r2SCAN+rVV10 gives Bi3Te2Se in P-3m1 a states at Fermi level with spin-orbit coupling of 0.08 per eV per atom.
DFT (r2SCAN) gives rhombohedral Sc₄IrZn₂Ga in No. 166 a unscreened plasma energy of free electrons of 3.03 eV, a least unscreened plasma energy over polarisations of 2.75 eV, a lowest plasmon of 13.75 eV, a sunlight absorbed by an opaque piece of 48 %, a daylight through a 10 nm film of 29 % and a width of hyperbolic range of 0.00 eV.
DFT (r2SCAN) gives orthorhombic CaIrSi₂ in No. 63 a unscreened plasma energy of free electrons of 4.41 eV, a least unscreened plasma energy over polarisations of 3.34 eV, a lowest plasmon of 17.60 eV, a sunlight absorbed by an opaque piece of 48 %, a daylight through a 10 nm film of 35 % and a width of hyperbolic range of 0.00 eV.
DFT (r2SCAN) predicts that trigonal Ba₃CeRe₂N₈ in No. 164 has a nearest neighbours (Re–N) of 1.75 Å, a nearest neighbours (Ce–N) of 2.34 Å and a nearest neighbours (Ba–N) of 2.58 Å.
DFT (r2SCAN) predicts that Ca2Ag3ZnAl4 in P-4m2 has a formation energy of -0.25 eV/atom.
DFT (r2SCAN) predicts that Sr2Au6InGa in C2/m has a field gradient Vzz (Sr) of 1.06 ×10²¹ V/m², a field gradient's asymmetry (Sr) of 0.70, a quadrupole coupling size (Sr) of 7.82 MHz, a highest NQR line (Sr) of 1.25 MHz, a field gradient Vzz (In) of 7.89 ×10²¹ V/m² and a field gradient's asymmetry (In) of 0.91.
DFT (r2SCAN) gives trigonal SrMnPtO₆ in No. 149 a formation energy of -1.60 eV/atom.
DFT (r2SCAN) predicts that tetragonal Fe₃Ni₁₂Ga in No. 123 has a states at the Fermi level per eV per atom of its element (Fe 3d) of 0.20, a states at the Fermi level per eV per atom of its element (Ni 3d) of 0.54, a states at the Fermi level per eV per atom of its element (Ga 4s) of 0.053 and a states at the Fermi level per eV per atom of its element (Ga 4p) of 0.18.